First-principles data

Compound & Space group & Theory & Result \\
\hline
tetragonal Y$_2$Rh$_5$Al$_2$Sn & #127 & r2SCAN & per-atom electron population of the occupied Sn(5s) states 1.3; Sn 5s-band center vs. E$_F$ (occupied states) -8.20 eV; per-atom electron population of the occupied Sn(5p) states 2.6; Sn 5p-band center vs. E$_F$ (occupied states) -3.49 eV \\
orthorhombic TlCaRhF$_6$ & #74 & r2SCAN & per-atom electron population of the occupied F(2p) states 5.6; F 2p-band center vs. VBM (occupied states) -4.25 eV \\
Cs2NaCaF6 & Fm-3m & r2SCAN & per-atom electron population of the occupied Cs(5p) states 5.9; Cs 5p-band center vs. E$_F$ (occupied states) -4.23 eV; per-atom electron population of the occupied F(2p) states 5.7; F 2p-band center vs. E$_F$ (occupied states) -0.68 eV \\
BaCo2Al9 & P6/mmm & r2SCAN & per-atom electron population of the occupied Ba(5p) states 5.9; Ba 5p-band center vs. E$_F$ (occupied states) -13.87 eV; per-atom electron population of the occupied Co(3d) states 8.1; Co 3d-band center vs. E$_F$ (occupied states) -2.09 eV; per-atom electron population of the occupied Al(3p) states 2.3; Al 3p-band center vs. E$_F$ (occupied states) -3.55 eV \\
orthorhombic BaPdPtGa$_3$ & #63 & r2SCAN & per-atom electron population of the occupied Ga(4s) states 1.3; Ga 4s-band center vs. E$_F$ (occupied states) -6.42 eV; per-atom electron population of the occupied Ga(4p) states 2.2; Ga 4p-band center vs. E$_F$ (occupied states) -2.84 eV \\
tetragonal TiCr$_2$B$_2$ & #139 & r2SCAN & per-atom electron population of the occupied Ti(3d) states 2.8; Ti 3d-band center vs. E$_F$ (occupied states) -2.68 eV; per-atom electron population of the occupied Cr(3d) states 5.1; Cr 3d-band center vs. E$_F$ (occupied states) -2.84 eV; per-atom electron population of the occupied B(2p) states 2.7; B 2p-band center vs. E$_F$ (occupied states) -4.10 eV \\
cubic Cs$_2$KTlF$_6$ & #225 & r2SCAN & per-atom electron population of the occupied Cs(5p) states 5.9; Cs 5p-band center vs. VBM (occupied states) -4.91 eV; per-atom electron population of the occupied K(3p) states 6.0; K 3p-band center vs. VBM (occupied states) -9.32 eV; per-atom electron population of the occupied Tl(6s) states 0.6; Tl 6s-band center vs. VBM (occupied states) -4.15 eV \\
monoclinic Rb$_2$TmYTe$_4$ & #10 & r2SCAN+rVV10 & per-atom electron population of the occupied Te(5p) states 4.8; Te 5p-band center vs. VBM (occupied states) -1.73 eV \\
triclinic CuMn$_2$Fe$_3$(PO$_4$)$_6$ & #1 & r2SCAN+U & per-atom electron population of the occupied P(3p) states 1.0; P 3p-band center vs. VBM (occupied states) -5.29 eV; per-atom electron population of the occupied O(2p) states 5.1; O 2p-band center vs. VBM (occupied states) -3.13 eV \\
monoclinic C$_{16}$H$_8$Ag$_2$F$_6$N$_2$O$_4$ & #15 & r2SCAN+rVV10 & per-atom electron population of the occupied N(2p) states 3.5; N 2p-band center vs. VBM (occupied states) -5.14 eV; per-atom electron population of the occupied H(1s) states 0.7; H 1s-band center vs. VBM (occupied states) -5.99 eV; per-atom electron population of the occupied F(2p) states 5.1; F 2p-band center vs. VBM (occupied states) -6.33 eV \\
monoclinic KCuSbI$_6$ & #5 & r2SCAN+U+rVV10 & per-atom electron population of the occupied K(3p) states 6.0; K 3p-band center vs. E$_F$ (occupied states) -13.95 eV; per-atom electron population of the occupied Cu(3d) states 9.8; Cu 3d-band center vs. E$_F$ (occupied states) -2.43 eV; per-atom electron population of the occupied Sb(5s) states 1.8; Sb 5s-band center vs. E$_F$ (occupied states) -9.11 eV \\
Fe3ZnC & R-3m & r2SCAN & per-atom electron population of the occupied Fe(3d) states 6.7; Fe 3d-band center vs. E$_F$ (occupied states) -2.91 eV; per-atom electron population of the occupied Zn(3d) states 10; Zn 3d-band center vs. E$_F$ (occupied states) -7.28 eV; per-atom electron population of the occupied C(2p) states 3.7; C 2p-band center vs. E$_F$ (occupied states) -5.28 eV \\